Simulation summary

Y6P5As (C2/m) / DFT (LDA) (remark: doubtful: it includes the strain energy of another functional's geometry) / formation energy -1.70 eV/atom
SrPd4Si4, (100) film, about 8 Å thick (on the ordered crystal's own axes) / HSE12s+SOC / work function 4.19 eV
ZnCuMg4(100) surface (I422), 6.5 Å thick / hybrid DFT (HSE06) (remark: doubtful) / density of states within about 0.2 eV of the Fermi level 0.342 states/eV per atom
Co2Fe4Mn (Fmm2) / optB88-vdW / density of states within about 0.4 eV of the Fermi level 1.161 states/eV per atom / spin polarisation near the Fermi level -10.89 % / largest spin moment on one atom 2.565 μB
NiCo3Fe3 (I4mm) / DFT (r2SCAN) / volume 11.2 Å³/atom
CuIr2Nb, (100)-oriented film, t_film ≈ 8 Å, surface ∥ parent {110}_tet / DFT (r2SCAN) / density of states within about 0.2 eV of the Fermi level 0.805 states/eV per atom
ZrHf3SeTe7, substitutional Bi impurity at the Hf site (Bi_Hf) (site 1 of 3) in a sheet, 1 out of 12 / DFT (r2SCAN) (remark: doubtful) / work function 5.22 eV
Al2InNP2(100) surface (Imm2), 9.4 Å thick / SG4 / ionization potential 5.36 eV
Ag2AuPt(110) surface (Pmm2), 9.2 Å thick / DFT (PBEsol) (remark: doubtful) / density of states within about 0.2 eV of the Fermi level 0.390 states/eV per atom
ilmenite nickel titanate, substitutional Te impurity at the Ti site (Te_Ti), 1 out of 8 / PBEsol+DMFT (remark: not the ground state) / largest lasting moment of a d shell in the paramagnet 1.868 μB / largest instantaneous moment of a d shell 1.907 μB
CuCdGaS3 (Cm), (010) surface, 5.7 Å film / HSE12s / calculated smallest direct gap 2.496 eV
NpSi2 (C2/c), Ca substituting for Np, 1 in 8 / DFT (LDA) (remark: doubtful: it includes the strain energy of another functional's geometry) / substitution energy -0.70 eV